First-principles data

We ran scalar-relativistic Hartree-Fock on a pair of neutral Ti and Cd atoms in vacuum (most stable electronic state found, E = 0 for the dissociated atoms) (remark: not checked against measurements) and found that its pair potential V(r) at r = 1.3 Å is 45.63 eV, its pair potential V(r) at r = 1.4 Å is 32.44 eV, its pair potential V(r) at r = 1.5 Å is 23.27 eV, its pair potential V(r) at r = 1.6 Å is 16.70 eV, its pair potential V(r) at r = 1.8 Å is 8.906 eV and its pair potential V(r) at r = 2 Å is 4.964 eV. We ran transition-state theory on r2SCAN+rVV10 on HfCl4 adsorbed on a full inhibitor layer of pyridine (bound by pyridine → pyridine*; 2.5 per nm²), less one molecule per cell, on clean (0001) facet of Ru (1.57 nm² supercell) (remark: not checked against measurements; with estimated vibrations) and found that its Arrhenius activation energy Ea,des for desorption of the intact molecule, T = 250 °C is 3.16 eV, its log10 of the prefactor of molecular desorption in s⁻¹ at 250 °C is 17.6, its base-10 logarithm of the rate constant for desorption of the intact molecule in s⁻¹ at 150 °C is -20.1, its base-10 logarithm of the rate constant for desorption of the intact molecule in s⁻¹ at 250 °C is -12.9 and its base-10 logarithm of the rate constant for desorption of the intact molecule in s⁻¹ at 350 °C is -8.0.